compound  case  method  remark  a$_{iso}$(¹¹⁹Sn) [MHz]  ¹¹⁹Sn dipolar hyperfine coupling T (A∥ = a$_{iso}$ + 2T) [MHz]
rutile tin dioxide  N-Zn pair (NO–ZnSn), charge +2, spin 1/2, about C1 symmetry, nucleus: Sn with 6 O at 2.03 to 2.21 Å, 3.06 Å from the atom with the most spin  r2SCAN on HSE06 geometries  the isotropic part lacks core polarization  -318  -13.0